DFT results

Formula  Symmetry  Case  Functional  Remark  Result
Ge$_{5}$Si$_{9}$C$_{2}$  Pmm2  neutral interstitial Cu atom ($\mathrm{Cu_{i}}$), supercell size: 32 atoms  r²SCAN+SOC  -  electronic DOS in a window of about ±0.4 eV centered on the Fermi energy 0.112 states/eV per atom
Pt2Ag3  P2/m  neutral Ag vacancy (site 3 of 3), 30-atom cell  TM  -  electronic DOS in a window of about ±0.4 eV centered on the Fermi energy 0.513 states/eV per atom
L12 VPt$_{3}$  -  vanadium-site As ($\mathrm{As_{V}}$), with 25% arsenic  PBEsol  -  electronic DOS in a window of about ±0.4 eV centered on the Fermi energy 1.060 states/eV per atom; spin polarization P close to the Fermi level 40.20 %; total magnetic moment per cell 3.495 μ_B; highest spin moment of any atom 1.118 μ_B
211 MAX phase Nb$_{2}$AlC  -  Al-site Fe ($\mathrm{Fe_{Al}}$), with 25% iron  revTPSS  -  electronic DOS in a window of about ±0.4 eV centered on the Fermi energy 0.446 states/eV per atom; spin polarization P close to the Fermi level -7.40 %; total magnetic moment per cell 1.562 μ_B; highest spin moment of any atom 2.070 μ_B
Cu3SbSe4  I-42m  Li substituting for Cu (site 1 of 2), 1 in 12  LDA  -  electronic DOS in a window of about ±0.4 eV centered on the Fermi energy 0.360 states/eV per atom
Y$_{4}$CSeS$_{2}$  P2/m  Se-site P ($\mathrm{P_{Se}}$), with 16.7% phosphorus  LDA  -  electronic DOS in a window of about ±0.4 eV centered on the Fermi energy 0.282 states/eV per atom
TiWSi  Pnma  Ti-site Mg ($\mathrm{Mg_{Ti}}$), site fraction 1/8  r²SCAN+SOC  -  electronic DOS in a window of about ±0.4 eV centered on the Fermi energy 0.374 states/eV per atom
Zr$_{4}$IrPt  P4/mcc  -  PBEsol  doubtful: the average over energy may be far from the value at the Fermi level itself, and can even change the other way  electronic DOS in a window of about ±0.4 eV centered on the Fermi energy 1.166 states/eV per atom